Simulation summary

(111) face of bare rhodium, ordered monolayer of the phosphonic acid C4H11O3P (R-PO(OH)2 → RPO3H* + ½ H2, R = butyl)
functional: BEEF-vdW on rev-vdW-DF2 geometries
remark: not checked against measurements; a small difference, which magnifies errors
energy change per molecule added on taking the packing density from 3.22 to 4.02 per nm² (negative if energy is released): -0.7 eV
energy change per molecule added on taking the packing density from 4.02 to 4.60 per nm² (negative if energy is released): -1.5 eV